DFT results

Task: estimate the a search for other structures (r2SCAN, from learned potentials' guesses) result for NaCaLuF<sub>6</sub> [P3, trigonal].
Answer: height above the crystal of the lowest other structure that a search finds -2 meV per atom

Q: What does r2SCAN+U+rVV10 give for delafossite cuprous chromite?
A: The shear modulus is 56 GPa and the Young's modulus is 153 GPa.